DFT results

crystal & case & functional & remark & core-level Ru 3d5/2 binding-energy shift (relative to Ru bonded to 10 C in gaseous Ru(EtCp)2) [eV] & initial-state part of the Ru 3d5/2 shift (relative to Ru bonded to 10 C in gaseous Ru(EtCp)2) [eV] & final-state (screening) part of the Ru 3d5/2 shift (relative to Ru bonded to 10 C in gaseous Ru(EtCp)2) [eV] \\
\hline
amorphous HfO2 with 6.7 F per nm² & Ru atom (bonded to 10 C) of intact adsorbed Ru(EtCp)2, coverage 0.84 per nm² & r²SCAN ΔSCF on r²SCAN+rVV10 geometries & not checked against measurements; one small patch, and a learned potential made the glass; the surface is metastable, as it has a lower form; less sure for a transition metal in a compound & 0.21 & 1.16 & -0.95 \\